With r2SCAN, from the optical spectrum, we obtain for hexagonal Ca2Mg3Al [P63/mmc, no. 194] a ħω_p (Drude) of 3.37 eV. Calculations on tetragonal PtInGa [P4/nmm, no. 129] with r2SCAN, from the optical spectrum yield a ħω_p (Drude) of 7.58 eV. Calculations on Ba2Zr2O5 [P4/mmm] with r2SCAN, from the optical spectrum yield a ħω_p (Drude) of 1.79 eV. With PBE, from the optical spectrum, we obtain for tetragonal Ca4Cd2In2Te [I4/mmm, no. 139] (wavelength: 800, thickness: 10) a ħω_p (Drude) of 4.33 eV. With r2SCAN, from the optical spectrum, we obtain for PdAgZn2 [Fm-3m] a ħω_p (Drude) of 9.03 eV. With PBEsol, from the optical spectrum, we obtain for cubic Li7Zn5Ge3 [P-43m, no. 215] (wavelength: 633, thickness: 10) a ħω_p (Drude) of 4.85 eV. Calculations on orthorhombic Sr4NiAu [Pmc21, no. 26] with r2SCAN, from the optical spectrum yield a ħω_p (Drude) of 2.57 eV. With PBE, from the optical spectrum, we obtain for orthorhombic ScIn2Sn2 [Cmmm, no. 65] (wavelength: 300, thickness: 10) a ħω_p (Drude) of 5.18 eV.